Computed values

According to PET-OMat-S (machine-learned potential), Ag1 Au3 In2 (C2/m) has a wavenumber of the lowest-lying optical phonon at the Brillouin zone centre (negative if imaginary) of -27.85 cm^-1.
According to r²SCAN, a sheet of HfTe2 (remark: doubtful) has a wavenumber of the lowest-lying optical phonon at the Brillouin zone centre (negative if imaginary) of 75.54 cm^-1.
At the GFN1-xTB (tight binding) level, Ga5AlP4As2 (P3m1) shows a wavenumber of the lowest-lying optical phonon at the Brillouin zone centre (negative if imaginary) of 33.16 cm^-1.
At the PET-MAD-S 1.6 (machine-learned potential) level, Li1 Na5 S6 (Amm2) shows a wavenumber of the lowest-lying optical phonon at the Brillouin zone centre (negative if imaginary) of 30.55 cm^-1.
At the PET-OMAD-S (machine-learned potential) level, ordered Hg₀.₅Zn₀.₅Se₀.₅Te₀.₅ (Pmm2) shows a wavenumber of the lowest-lying optical phonon at the Brillouin zone centre (negative if imaginary) of 29.66 cm^-1.
At the GGA-PBEsol level, ordered Hf₀.₅Zr₀.₅ (P6̄m2) (+1% biaxial strain in the (0001) plane) shows a wavenumber of the lowest-lying optical phonon at the Brillouin zone centre (negative if imaginary) of 83.25 cm^-1.
At the PET-OMAD-S (machine-learned potential) level, Pb3Ge7C2 (Cm) shows a wavenumber of the lowest-lying optical phonon at the Brillouin zone centre (negative if imaginary) of 11.62 cm^-1.
According to r²SCAN, ordered Zr₀.₂₅Ti₀.₇₅O₂ (P2/m) has a wavenumber of the lowest-lying optical phonon at the Brillouin zone centre (negative if imaginary) of -117.9 cm^-1.
At the CHGNet 0.3.0 (machine-learned potential) level, cubic CsPbBr₃ (Pm3̄m) (+2% uniaxial strain along [110], other dimensions held) shows a wavenumber of the lowest-lying optical phonon at the Brillouin zone centre (negative if imaginary) of -28.05 cm^-1.
At the PET-MAD-S 1.6 (machine-learned potential) level, SnSiGe2O8 (P2/m) shows a wavenumber of the lowest-lying optical phonon at the Brillouin zone centre (negative if imaginary) of 149.9 cm^-1.
According to GGA-PBEsol, ferroelectric orthorhombic ZrO₂ (+1% biaxial strain in the (001) plane) has a wavenumber of the lowest-lying optical phonon at the Brillouin zone centre (negative if imaginary) of 121.9 cm^-1.
At the r2SCAN+rVV10 level, 2H-MoTe2 (P63/mmc) (at 0.5 GPa) shows a wavenumber of the lowest-lying optical phonon at the Brillouin zone centre (negative if imaginary) of 25.56 cm^-1.
At the MACE-MPA-0+D3(BJ) (machine-learned potential) level, 1T-SnSe₂ (P3̄m1) (+1.5% uniaxial strain along [11-20], other dimensions held) shows a wavenumber of the lowest-lying optical phonon at the Brillouin zone centre (negative if imaginary) of 115.3 cm^-1.
According to PET-OMat-S (machine-learned potential), ordered CdS₀.₅Se₀.₅ (P4̄m2) (+4.5% biaxial strain in the (001) plane, other dimensions held) has a wavenumber of the lowest-lying optical phonon at the Brillouin zone centre (negative if imaginary) of 52.70 cm^-1.
According to PET-OMAD-S (machine-learned potential), Al1 Nb1 (Cmmm) has a wavenumber of the lowest-lying optical phonon at the Brillouin zone centre (negative if imaginary) of 200.5 cm^-1.
According to GFN1-xTB (tight binding), InAlP2 (P-4m2) (+1% uniaxial strain along [110], other dimensions held) has a wavenumber of the lowest-lying optical phonon at the Brillouin zone centre (negative if imaginary) of 70.08 cm^-1.